Computed values

Task: estimate the r²SCAN result for CsSiTe3 in Cc.
Answer: lattice constant a 8.575 Å, lattice constant b 14.15 Å and lattice constant c 13.59 Å

Q: What does r²SCAN give for Ba2YB2O6Cl in P21/m?
A: The lattice constant a is 6.435 Å, the lattice constant b is 5.309 Å and the lattice constant c is 11.31 Å.

Task: estimate the r²SCAN result for Ni at the Pd position (Ni_Pd) (site 1 of 5) in CrPd14Ag intermetallic in P4/mmm (1/28 substitution).
Answer: lattice constant a 5.533 Å, lattice constant c 7.796 Å, mean distance from the doped site to its 12 nearest neighbours 2.724 Å and change in volume per atom -0.651 %

Q: What does r²SCAN give for Cu at the Zn position (Cu_Zn) (site 1 of 3) in Cd5Zn3Se6Te2 in R3m (1/9 substitution)?
A: The lattice constant a is 4.251 Å, the lattice constant c is 85.17 Å, the mean distance from the doped site to its 4 nearest neighbours is 2.532 Å and the change in volume per atom is -0.712 %.

Q: What does PBEsol give for Lu at the Gd position (Lu_Gd) in rubidium gadolinium copper sulfide RbGd2CuS4 in Cmcm (12.5% Lu doping)?
A: The lattice constant a is 3.942 Å, the lattice constant b is 13.64 Å, the lattice constant c is 13.59 Å, the mean distance from the doped site to its 6 nearest neighbours is 2.695 Å and the change in volume per atom is -0.808 %.

Q: What does r²SCAN give for Co at the Al position (Co_Al) in chalcopyrite silver aluminum selenide (25% Co doping)?
A: The lattice constant a is 5.951 Å, the lattice constant c is 10.98 Å, the mean distance from the doped site to its 4 nearest neighbours is 2.373 Å and the change in volume per atom is -1.288 %.

Task: estimate the r²SCAN result for Cl at the S position (Cl_S) in Ag2HgSiS2Se2 in C2 (1/8 substitution).
Answer: lattice constant a 12.84 Å, lattice constant b 5.868 Å, lattice constant c 5.862 Å, mean distance from the doped site to its nearest neighbour 2.105 Å and change in volume per atom 3.269 %

Q: What does r²SCAN give for Mg3Sc12Zr intermetallic in P4/mmm?
A: The lattice constant a is 4.630 Å and the lattice constant c is 18.14 Å.